Simulation summary

We ran LAK on r2SCAN geometries on an O atom (neighbours Ga at 1.85 Å (which has 4 O), In at 2.09 Å (5 O), In at 2.23 Å (5 O); 2.83 Å from the defect) at an O vacancy (charge +2; the missing O was bonded to 3 In and 1 Ga; nearest metals In at 2.2 Å, Ga at 2.2 Å, In at 2.4 Å, In at 2.9 Å and Zn at 3.5 Å) in non-crystalline InGaZnO$_4$ (remark: such values missed their lab check; a learned potential made the glass) and found that its ¹⁷O quadrupolar coupling constant C_Q is -4.24 MHz and its electric-field-gradient (EFG) asymmetry η is 0.56.
We ran LAK on r2SCAN geometries on an O atom (bonded to 1 In and 2 Zn; 3.50 Å from the defect) at interstitial H (charge -1; as H on metal; nearest metals Zn at 1.7 Å, In at 2.0 Å, Zn at 2.5 Å, Ga at 3.1 Å and Zn at 3.1 Å) in amorphous 1:1:2 indium-gallium-zinc oxide (remark: such values missed their lab check; a learned potential made the glass; usually not the lowest form at this charge) and found that its ¹⁷O quadrupolar coupling constant C_Q is 4.17 MHz.
When an O atom (bonded to 1 Ga and 2 Zn; 2.91 Å from the defect) at an O vacancy holding one H (charge +1; as H on metal; the missing O was bonded to 3 In and 1 Zn; nearest metals Zn at 1.9 Å, In at 2.1 Å, In at 2.5 Å, In at 2.6 Å and Zn at 3.5 Å) in amorphous 2:1:1 indium-gallium-zinc oxide is calculated with LAK on r2SCAN geometries (remark: such values missed their lab check; a learned potential made the glass; the sign means little, as η is near 1), the ¹⁷O quadrupolar coupling constant C_Q is -4.27 MHz.
When an O atom (bonded to 4 In; 2.35 Å from the defect) at an O vacancy (charge +2; the missing O was bonded to 3 In; nearest metals In at 2.2 Å, In at 2.6 Å, In at 2.7 Å, In at 3.4 Å and In at 3.7 Å) in non-crystalline In$_2$O$_3$ is calculated with HSE06 on r2SCAN geometries (remark: such values missed their lab check; a learned potential made the glass; includes a lasting rearrangement of the glass), the ¹⁷O quadrupolar coupling constant C_Q is 4.09 MHz.